First-principles data

DFT-r2SCAN predicts that Sc4AuAsTe2 (P2/m) has a spectral reflectance R(λ) at 450 nm of 37 %, a spectral reflectance R(λ) at 550 nm of 34 %, a spectral reflectance R(λ) at 633 nm of 33 % and a spectral reflectance R(λ) at 650 nm of 32 %.
DFT-r2SCAN gives HfNi2Cu (I4/mmm) a spectral reflectance R(λ) at 450 nm of 55 %, a spectral reflectance R(λ) at 550 nm of 55 %, a spectral reflectance R(λ) at 633 nm of 54 % and a spectral reflectance R(λ) at 650 nm of 54 %.
DFT-r2SCAN gives Sc2NbRh5 (Pbam) a spectral reflectance R(λ) at 450 nm of 51 %, a spectral reflectance R(λ) at 550 nm of 56 %, a spectral reflectance R(λ) at 633 nm of 57 % and a spectral reflectance R(λ) at 650 nm of 57 %.
DFT-r2SCAN gives MgPt (Pm-3m) a spectral reflectance R(λ) at 450 nm of 66 %, a spectral reflectance R(λ) at 550 nm of 66 %, a spectral reflectance R(λ) at 633 nm of 68 % and a spectral reflectance R(λ) at 650 nm of 69 %.
DFT-r2SCAN gives Mg6Ag10In (P-31m) a spectral reflectance R(λ) at 450 nm of 79 %, a spectral reflectance R(λ) at 550 nm of 72 %, a spectral reflectance R(λ) at 633 nm of 74 % and a spectral reflectance R(λ) at 650 nm of 75 %.
DFT-r2SCAN predicts that SrAg6In6 (Immm) has a spectral reflectance R(λ) at 450 nm of 70 %, a spectral reflectance R(λ) at 550 nm of 74 %, a spectral reflectance R(λ) at 633 nm of 75 % and a spectral reflectance R(λ) at 650 nm of 75 %.
DFT-r2SCAN predicts that MgRh2P2 (I4/mmm) has a spectral reflectance R(λ) at 450 nm of 43 %, a spectral reflectance R(λ) at 550 nm of 51 %, a spectral reflectance R(λ) at 633 nm of 47 % and a spectral reflectance R(λ) at 650 nm of 46 %.
DFT-r2SCAN predicts that Fe3Co2 (I4/mmm) has a spectral reflectance R(λ) at 450 nm of 50 %, a spectral reflectance R(λ) at 550 nm of 51 %, a spectral reflectance R(λ) at 633 nm of 53 % and a spectral reflectance R(λ) at 650 nm of 54 %.
DFT-r2SCAN predicts that ScMg2CBi (P4/mmm) has a spectral reflectance R(λ) at 450 nm of 51 %, a spectral reflectance R(λ) at 550 nm of 52 %, a spectral reflectance R(λ) at 633 nm of 49 % and a spectral reflectance R(λ) at 650 nm of 49 %.
DFT-r2SCAN predicts that Cu2Au3Al2 (C2/m) has a spectral reflectance R(λ) at 450 nm of 60 %, a spectral reflectance R(λ) at 550 nm of 66 %, a spectral reflectance R(λ) at 633 nm of 69 % and a spectral reflectance R(λ) at 650 nm of 70 %.
DFT-r2SCAN gives YPd5Ga2 (I4/mmm) a spectral reflectance R(λ) at 450 nm of 52 %, a spectral reflectance R(λ) at 550 nm of 47 %, a spectral reflectance R(λ) at 633 nm of 49 % and a spectral reflectance R(λ) at 650 nm of 49 %.
DFT-r2SCAN predicts that Zr2Rh5InB2 (P4/mbm) has a spectral reflectance R(λ) at 450 nm of 47 %, a spectral reflectance R(λ) at 550 nm of 48 %, a spectral reflectance R(λ) at 633 nm of 54 % and a spectral reflectance R(λ) at 650 nm of 55 %.
DFT-r2SCAN gives Ta11Nb (Cmmm) a spectral reflectance R(λ) at 450 nm of 42 %, a spectral reflectance R(λ) at 550 nm of 35 %, a spectral reflectance R(λ) at 633 nm of 54 % and a spectral reflectance R(λ) at 650 nm of 61 %.
DFT-r2SCAN gives HfIrAl5 (P4/mmm) a spectral reflectance R(λ) at 450 nm of 48 %, a spectral reflectance R(λ) at 550 nm of 51 %, a spectral reflectance R(λ) at 633 nm of 53 % and a spectral reflectance R(λ) at 650 nm of 53 %.
DFT-r2SCAN gives LaMgSi (I4/mmm) a spectral reflectance R(λ) at 450 nm of 46 %, a spectral reflectance R(λ) at 550 nm of 46 %, a spectral reflectance R(λ) at 633 nm of 46 % and a spectral reflectance R(λ) at 650 nm of 45 %.
DFT-r2SCAN predicts that LaMg2Si2 (I4/mmm) has a spectral reflectance R(λ) at 450 nm of 46 %, a spectral reflectance R(λ) at 550 nm of 51 %, a spectral reflectance R(λ) at 633 nm of 50 % and a spectral reflectance R(λ) at 650 nm of 50 %.
DFT-r2SCAN predicts that Sc2VRu5B2 (P4/mbm) has a spectral reflectance R(λ) at 450 nm of 55 %, a spectral reflectance R(λ) at 550 nm of 56 %, a spectral reflectance R(λ) at 633 nm of 56 % and a spectral reflectance R(λ) at 650 nm of 55 %.
DFT-r2SCAN gives LaRuGe3 (I4mm) a spectral reflectance R(λ) at 450 nm of 50 %, a spectral reflectance R(λ) at 550 nm of 52 %, a spectral reflectance R(λ) at 633 nm of 57 % and a spectral reflectance R(λ) at 650 nm of 58 %.
DFT-r2SCAN predicts that ordered Sr0.5Ca0.5Ni2Sn (P-6m2) has a spectral reflectance R(λ) at 450 nm of 44 %, a spectral reflectance R(λ) at 550 nm of 47 %, a spectral reflectance R(λ) at 633 nm of 44 % and a spectral reflectance R(λ) at 650 nm of 46 %.
DFT-r2SCAN gives Ni2PdSe4 (Fd-3m) a spectral reflectance R(λ) at 450 nm of 49 %, a spectral reflectance R(λ) at 550 nm of 55 %, a spectral reflectance R(λ) at 633 nm of 59 % and a spectral reflectance R(λ) at 650 nm of 60 %.
DFT-r2SCAN predicts that Ca2Ru2Rh3B4 (Fmmm) has a spectral reflectance R(λ) at 450 nm of 37 %, a spectral reflectance R(λ) at 550 nm of 45 %, a spectral reflectance R(λ) at 633 nm of 51 % and a spectral reflectance R(λ) at 650 nm of 52 %.
DFT-r2SCAN predicts that Ta2AlC MAX phase has a spectral reflectance R(λ) at 450 nm of 41 %, a spectral reflectance R(λ) at 550 nm of 44 %, a spectral reflectance R(λ) at 633 nm of 48 % and a spectral reflectance R(λ) at 650 nm of 49 %.
DFT-r2SCAN predicts that YNb2N4 (Cmcm) has a spectral reflectance R(λ) at 450 nm of 35 %, a spectral reflectance R(λ) at 550 nm of 37 %, a spectral reflectance R(λ) at 633 nm of 33 % and a spectral reflectance R(λ) at 650 nm of 32 %.
DFT-r2SCAN gives LaPdCuAs2 (I-4m2) a spectral reflectance R(λ) at 450 nm of 43 %, a spectral reflectance R(λ) at 550 nm of 50 %, a spectral reflectance R(λ) at 633 nm of 51 % and a spectral reflectance R(λ) at 650 nm of 51 %.